With r²SCAN, we obtain for Ba2ZrO3 [Immm] a CIE L* of 56, an a* of -6, a b* (CIELAB color) of 1 and a C*_ab of 6.
Calculations on Na2Zn(OH)4 [P21/c] with r²SCAN yield a minimum oxygen–hydrogen bond distance d_min of 0.97 Å, a minimum zinc–oxygen bond distance d_min of 1.93 Å and a minimum sodium–oxygen bond distance d_min of 2.27 Å.
With r²SCAN, we obtain for Nb13Ru3 [Amm2] a 4d orbital population per Nb atom (occupied states) of 4.2, an E_F-referenced center of mass of the occupied Nb 4d partial DOS of -2.01 eV, a 4d orbital population per Ru atom (occupied states) of 7.2 and an E_F-referenced center of mass of the occupied Ru 4d partial DOS of -2.78 eV.
Calculations on SrAuBi3 [Pmn21] with r2SCAN+rVV10 yield an unscreened plasma frequency of 3.35 eV, a r.m.s. Fermi speed of 6.31 ×10⁵ m/s, a resistivity–mean free path product (ρλ) of 31.7 ×10⁻¹⁶ Ω m², a lowest free-carrier plasma energy of 2.91 eV, a maximum plasma frequency of 3.60 eV and a figure of merit ρλ along the optimal transport axis of 29.4 ×10⁻¹⁶ Ω m².